Computed values

According to ωB97X-D3(BJ), the reactant complex of the gas-phase protolysis Zn(C2H5)2 + N2H4 → Zn(NH2NH)(C2H5) + C2H6 (singlet) has an entropy at 298 K and 1 bar relative to the separated reactants of -156.7 J/(mol K) and a total Hirshfeld charge on the first reactant's atoms of -0.15 e. According to ωB97X-D3(BJ), the prereaction complex for WCl5(g) + Si(CH3)(OSiH3)3(g) → W(CH3)Cl4(g) + SiCl(OSiH3)3(g) (doublet; second reactant: a molecular model of a methyl; surface modeled: a low-k organosilicate) has an entropy at 298 K and 1 bar relative to the separated reactants of -201.1 J/(mol K), a W-O distance (additional bond between the two reactants) of 2.23 Å, a W-O Mayer bond order (additional bond between the two reactants) of 0.31, a total Hirshfeld charge on the first reactant's atoms of -0.04 e and a net spin population on the first reactant's atoms of 0.97. At the ωB97X-D3(BJ) level, the reactant complex of the gas-phase reaction Hf(N(CH3)2)3Cp + SiH3NHSiH3 → Hf(N(SiH3)2)(N(CH3)2)2Cp + HN(CH3)2 (singlet; second reactant: a molecular model of an imide bridge; surface modeled: silicon nitride) shows an entropy at 298 K and 1 bar relative to the separated reactants of -191.9 J/(mol K) and a total Hirshfeld charge on the first reactant's atoms of 0.10 e. According to ωB97X-D3(BJ), the prereaction complex for MoOCl4(g) + HOSiH2OSiH2OH(g) → MoO(OSiH2OSiH2OH)Cl3(g) + HCl(g) (singlet; path: proton relay through the neighboring OH; second reactant: a molecular model of a pair of neighbouring silanols; surface modeled: silica) has an entropy at 298 K and 1 bar relative to the separated reactants of -175.9 J/(mol K) and a total Hirshfeld charge on the first reactant's atoms of -0.01 e.